First-principles data

| crystal | space group | system | functional | remark | result | expt. |
|---|---|---|---|---|---|---|
| AlNiGe | F-43m | - | LAK | - | ΔHf -0.3 eV atom⁻¹ | - |
| HgTi2I2Br2 | C2/m | - | PBEsol | - | vt (polycrystal) 1.329 km s⁻¹; θD^el 142.8 K | - |
| ordered Ga0.5Al0.5P | P-4m2 | 4.5 GPa | GFN1-xTB (tight binding) | - | volume per atom 21 A^3/atom | - |
| ZnCoY2C | P4/mmm | - | HSE06 | - | lowest Γ-point phonon frequency excluding acoustic modes (imaginary reported as negative) 64.37 cm^-1 | - |
| Sn2Ge3SeTe4 | R3m | -1.6% equibiaxial strain in (11-20) | revPBE0+SOC | - | computed lowest direct bandgap 0.884 eV | - |
| Al3GaSb2Bi2 | Fmm2 | uniaxial strain ∥ [010]: -2% | CAM-B3LYP+SOC | - | computed Eg 2.4 eV | - |
| Zn2CdS2Se | Cmc21 | - | r2SCAN | - | theoretical density 4.788 g/cc; mean nearest-neighbour distance 2.391 angstrom; lattice parameter a 12.04 angstrom; cell parameter along the b axis 6.883 angstrom; lattice constant c 6.466 angstrom; mean bond length between the Zn site and its 4 nearest neighbours 2.369 angstrom | - |
| Sb4O2S2TeSe | Cm | uniaxial strain ∥ [010]: +1% | PET-OMat-S+D3(BJ) (machine-learned potential) | without LO-TO splitting | highest-frequency Γ mode without LO–TO splitting 564 cm^-1 | - |
| Pb2Sn2ZnTe5 | P3m1 | - | LDA | - | volume per atom 31 A^3/atom | - |
| AuK4RbAs2 | R-3m | - | r2SCAN | - | conduction-band effective mass 0.25 m0 | - |
| cadmium oxide (CdO) | I4/m | uniaxial strain ∥ [100]: +3.6% | DD-r²SCANH | - | computed Eg 2.1 eV | unstrained CdO (phase not stated): band gap = 0.84 eV (low-temperature data where available) |
| InAlB2P4 | Pmm2 | at 7.5 GPa | HSE06 | - | lattice parameter a 3.445 angstrom; cell parameter along the b axis 6.899 angstrom; lattice constant c 5.297 angstrom; theoretical density 3.789 g/cc; mean nearest-neighbour distance 2.097 angstrom; d_min(B–first shell) 2.002 angstrom | - |
| Sr2GeSiN4 | I-4 | on the lattice of Ca2GeSiN4 | PBEsol | - | εs 12 | - |
| CuCa2SrN | P4/mmm | - | r2SCAN | - | volume per atom 24 A^3/atom | - |
| ScW5 | Cmmm | - | r2SCAN | - | volume per atom 16 A^3/atom | - |
| GaPtFeMn | F-43m | - | MACE-MPA-0 (machine-learned potential) | - | Hill-averaged shear modulus GH 54.78 GPa; Young's modulus E in the Hill approximation 148.0 GPa; second-order elastic constant C11 191.3 GPa; second-order elastic constant C12 152.4 GPa; second-order elastic constant C44 106.2 GPa; Poisson's ratio (Hill) 0.351 | - |
| Ba3In3Ge2SbO14 | P321 | - | r2SCAN | doubtful | directionally averaged hole effective mass (harmonic mean) 4.156 m0 | - |
| Pt2Ti2GeSi | R3m | - | PBEsol | - | bulk modulus B0 174 GPa | - |
| Al4PdSi | R-3m | - | rMS-RPBEl | - | electronic density of states near the Fermi level (within about 0.2 eV) 0.309 states/eV per atom | - |
| ordered Cd0.25Zn0.75O | R-3m | - | PBEsol | doubtful: the gap is so narrow that the bands may be inverted | directionally averaged hole effective mass (harmonic mean) 0.752 m0 | - |
| AlCo2Si3 | Pn-3m | - | PBEsol | - | ΔHf -0.5 eV atom⁻¹ | - |
| AlAgSSe | I212121 | - | SG4 | - | computed lowest direct bandgap 1.521 eV | - |
| Ag3CuNi | Cm | 8 GPa | PBEsol | - | electronic density of states near the Fermi level (within about 0.2 eV) 0.411 states/eV per atom | - |
| Bi3SbP4S4 | P1 | - | LAK | - | directionally averaged hole effective mass (harmonic mean) 0.408 m0 | - |